La$_{2}$YAg$_{2}$ intermetallic (No. 127) by DFT-r2SCAN -> permittivity at 633 nm (ε1) -7.3, permittivity at 633 nm (ε2) 11
CaMg$_{3}$Pt intermetallic (No. 11) by DFT-r2SCAN -> permittivity at 633 nm (ε1) -13, permittivity at 633 nm (ε2) 9.8